Calculated properties

Formula  Symmetry  Theory  Magnetic moment [μ_B/atom]
Cs2NaPtH5  P4/mmm  r2SCAN+rVV10  0.00
tetragonal SrPdN (strontium palladium nitride)  P4₂/mmc, tetragonal  r2SCAN+rVV10  0.00